Calculated properties

formula; symmetry; case; theory; remark; result
barium strontium silver oxide (Ba2SrAg3O6); No. 12; -; MACE-MPA-0 (machine-learned potential); -; K0 73 GPa
ZrPdAg intermetallic; No. 194; -; MACE-MPA-0 (machine-learned potential); -; mean atomic volume 19 Å³/atom
Sc5Ag4In intermetallic; No. 123; (110) facet, 7.2 Å film; r2SCAN+SOC; doubtful: it includes the strain energy of another functional's geometry; γ_surf 1.2 J/m2
hafnium oxide (Hf3O); No. 182; (11-20) facet, 13.8 Å film; r2SCAN+D3(BJ); -; computed bandgap energy 0.0 eV
vanadium niobium tungsten oxide (VNbW2O10); No. 99; neutral point defect W_{i}, 28-atom cell; optPBE-vdW; -; "net spin magnetization integrated over the cell 2.001 μ_B; maximum spin magnetic moment on a single atom 0.832 μ_B"
AgGa3Al intermetallic; No. 186; neutral point defect Ga_{Ag}, 40-atom cell; DFT-HSE06; doubtful; DOS near EF (about ±0.4 eV) 0.287 states/eV per atom
BaRhPt2Ga4 intermetallic; No. 166; point defect Cu_{Rh}, 1 in 4; PET-OMAD-S (machine-learned potential); -; substitutional energy 1.1 eV
Mg3Y3PtSi2; P31m; As substituting for Si, 1 in 12; DFT-PBEsol; -; substitutional energy -1.2 eV